Calculated properties

## gas-phase reaction Al(CH3CH(CH3)O)(CH3)2 + Si(NH2)(OSiH3)3 → Al(CH3)2(NH2) + Si(OSiH3)3(OCH(CH3)2), second reactant: a molecular model of an amino group on oxide; surface modeled: silicon oxynitride
PBE0-D3(BJ)//ωB97X-D3(BJ) results
remark: not checked against measurements
enthalpy of reaction at 298 K: -6.3 kJ mol⁻¹

## Si₄₄N₆₂H₂₆ model of a-SiN:H with 20% hydrogen content, one Ar atom, min.-energy site, 1 cell, d(center–nearest atom) = 2.19 Å in pristine glass, min. contact d(Ar···H) = 2.46 Å
PBE0-D3(BJ) on r2SCAN+rVV10 geometries results
remark: not checked against measurements; the glass is a bond-switching model
solution energy (relative to the free gas, negative if bound): 0.22 eV